[HSE06+D3(BJ)] C10H8BrN3O2 (P21/m), -2% biaxial strain in the (001) plane: theoretical band gap = 3.3 eV
[DFT-r2SCAN] Co₃Au₃In₂ (Pm, no. 6): volume = 16 Å³ per atom
[DFT-r2SCAN] In7Te (Fm-3m), -0.8% uniaxial strain along [111]: mean distance to the nearest neighbour = 3.385 Å, shortest distance from Te to its first shell of neighbours = 3.385 Å
[DFT-PBEsol] Fe₃Co₃Ni₂ (Fmmm, no. 69), at the lattice parameters of Fe₃Co₃Pd₂: magnetic moment = 1.8 μB per atom